| crystal | symmetry | method | result |
|---|---|---|---|
| orthorhombic K2ZrAs2 | Ibam, #72 | r2SCAN+rVV10 | formation enthalpy -0.8 eV/atom |
| tetragonal Sr4Bi2Sb | I-42d, #122 | r2SCAN+rVV10 | Bi quadrupolar coupling constant CQ (absolute value) 145 MHz; Bi NQR frequency ν_NQR (highest line) 23.8 MHz; principal component of the electric field gradient at the antimony site 5.33 ×10²¹ V/m²; Sb quadrupolar asymmetry parameter ηQ 0.00; Sb quadrupolar coupling constant CQ (absolute value) 70.0 MHz; Sb NQR frequency ν_NQR (highest line) 21.0 MHz |
| FrGd2F7 | Cmmm | r2SCAN | absolute value of the spin moment μS at the Gd site (SOC included) 6.82 Bohr magnetons |
| tetragonal ZrTaRu2 | P4/mmm, #123 | r2SCAN | magnetization M 0.1 μ_B/atom |